bare W(110) surface, C atom (bonded to 2 H, N and C; one of 2 alike) of intact adsorbed SiMe3(NEt2), areal coverage of 0.88 per square nanometer; r2SCAN ΔSCF on r2SCAN+rVV10 geometries (remark: not checked against measurements); core-level C 1s binding-energy shift (relative to C bonded to 2 H, N and C in gaseous SiMe3(NEt2), after adding the adsorbate-free surface's work function): -0.29 eV; initial-state part of the C 1s shift (relative to C bonded to 2 H, N and C in gaseous SiMe3(NEt2), after adding the adsorbate-free surface's work function): 2.17 eV; final-state (screening) part of the C 1s shift (relative to C bonded to 2 H, N and C in gaseous SiMe3(NEt2), after adding the adsorbate-free surface's work function): -2.46 eV